Simulation summary

[hybrid DFT (HSE06)] Hf3Co6B3Si2Ge (space group #42), under biaxial strain of -1.5% in the (001) plane: calculated band gap = 0.00 eV
[PET-OMat-S (machine-learned potential)] LaZnSi2 (space group #11), ε_[100] = -0.75%, uniaxial: energy difference ΔE with respect to the unstrained lattice = 0.269 meV/atom, stress along the uniaxial loading direction (positive for tension) = -0.493 GPa